First-principles data

Q: What does r2SCAN+rVV10 give for F(ads) on bare Ir(111), atomic adsorption (adsorbate loading of 0.98 per nm²)?
A: The net Bader charge on the adsorbate is -0.59 e, the work function change on adsorption is 0.34 eV and the magnitude of the adsorbate's Hirshfeld spin moment is 0.00 μB.

Q: What does rev-vdW-DF2 give for CO₂ on C-precovered Mo(110) (5.3 C/nm²) (surface cell area 1.12 nm²) (remark: the surface itself rearranges; the layer has a lower arrangement that the search missed)?
A: The net Bader charge on the adsorbate is -1.35 e, the work function change on adsorption is 0.14 eV and the highest harmonic wavenumber of the adsorbate is 1150 cm-1.

Task: estimate the rev-vdW-DF2 result for Ru(C2H5) adsorbed on Ru(0001).
Answer: net Bader charge on the adsorbate 0.08 e, work function change on adsorption (one adsorbate per 1.02 nm²) -0.85 eV and highest harmonic wavenumber of the adsorbate 3076 cm-1

Task: estimate the rev-vdW-DF2 result for CH₃CHCH₃ on Si-terminated tetragonal WSi₂(112).
Answer: net Bader charge on the adsorbate -0.60 e, work function change on adsorption (one adsorbate per 1.24 nm²) -0.22 eV and highest harmonic wavenumber of the adsorbate 2987 cm-1